DFT results

* ordered Sn$_{0.5}$Ge$_{0.5}$Se (Imma): optB88-vdW (remark: doubtful: it includes the strain energy of another functional's geometry) energy relative to the R-3m order 10.62 meV/atom
* ordered Hf$_{0.75}$Zr$_{0.25}$S$_{2}$ (P2/m): r²SCAN+D3(BJ) energy relative to the R-3m order 0.033 meV/atom
* ordered ScAs$_{0.5}$Sb$_{0.5}$ (R$\bar{3}$m), P2/m order with 50% unlike pairs: HSE (remark: doubtful: it includes the strain energy of another functional's geometry) energy relative to the R-3m order -0.030 meV/atom
* CaZrN2 (R-3m), P2/m order with 50% unlike pairs: r²SCAN energy relative to the R-3m order 0.000 meV/atom
* Pb4STe3 (R-3m), R3m order with 12% unlike pairs: GGA-PBEsol energy relative to the R-3m order 0.923 meV/atom
* silver indium diselenide (P4/mmm): MS1 (remark: doubtful: it includes the strain energy of another functional's geometry) energy relative to the R-3m order 52.50 meV/atom
* Na2BrI (R-3m), P2/m order with 50% unlike pairs: HSE12 energy relative to the R-3m order 0.000 meV/atom
* intermetallic Ba$_{4}$AgAu$_{2}$Bi (R3m), R3m order with 25% unlike pairs: HSE12s (remark: doubtful: it includes the strain energy of another functional's geometry) energy relative to the R-3m order 0.094 meV/atom
* lithium ytterbium telluride LiYbTe$_{2}$ (P4/mmm): HSE energy relative to the R-3m order 105.5 meV/atom
* lanthanum thallium sulfide LaTlS$_{2}$ (R$\bar{3}$m), P2/m order with 50% unlike pairs: MACE-MPA-0 (machine-learned potential) energy relative to the R-3m order 0.000 meV/atom
* Cs$_{4}$AsI (P4/mmm), P2/m order with 67% unlike pairs: r²SCAN energy relative to the R-3m order -14.52 meV/atom
* intermetallic La$_{4}$AgZn$_{2}$Al (C2): BEEF-vdW (remark: doubtful: it includes the strain energy of another functional's geometry) energy relative to the R-3m order -1.612 meV/atom
* La2AsSb (Imma): OFR2 (remark: doubtful: it includes the strain energy of another functional's geometry) energy relative to the R-3m order 14.49 meV/atom
* CsCl-type ThBi: HSEsol+SOC (remark: doubtful: it includes the strain energy of another functional's geometry) energy relative to the R-3m order -365.4 meV/atom
* calcium hafnium nitride CaHfN$_{2}$ (R$\bar{3}$m), P2/m order: PET-OMat-S (machine-learned potential) energy relative to the R-3m order 0.395 meV/atom
* zirconium tantalum selenide Zr$_{3}$TaSe$_{8}$ (C2/m): r²SCAN (remark: doubtful: it includes the strain energy of another functional's geometry) energy relative to the R-3m order 0.042 meV/atom
* gold tin antimonide Au$_{2}$SnSb (Fd$\bar{3}$m): GGA-PBEsol energy relative to the R-3m order 0.740 meV/atom
* La$_{2}$AsBi (P4/mmm): r²SCAN energy relative to the R-3m order 51.93 meV/atom
* Ni2TeSe3 (C2/m): rev-vdW-DF2 (remark: doubtful: the cells may differ in a second way, such as a distortion that only some of them made, so their differences needn't come from the stated change) energy relative to the R-3m order -45.30 meV/atom
* intermetallic TiAg (Imma): HSE12s (remark: doubtful: it includes the strain energy of another functional's geometry) energy relative to the R-3m order -169.3 meV/atom
* Sr2BiI (P4/mmm), P2/m order with 67% unlike pairs: HSE (remark: doubtful: it includes the strain energy of another functional's geometry) energy relative to the R-3m order 69.35 meV/atom
* lanthanum indium telluride La$_{2}$InTe (R$\bar{3}$m), C2/m order: RPA@r²SCAN (remark: doubtful: it includes the strain energy of another functional's geometry) energy relative to the R-3m order 0.078 meV/atom
* Ba2Ir3Pt (Cm): BLYP (remark: doubtful: it includes the strain energy of another functional's geometry) energy relative to the R-3m order -6.529 meV/atom
* lithium samarium sulfide LiSmS$_{2}$ (P4/mmm): HSE (remark: doubtful: it includes the strain energy of another functional's geometry) energy relative to the R-3m order -217.6 meV/atom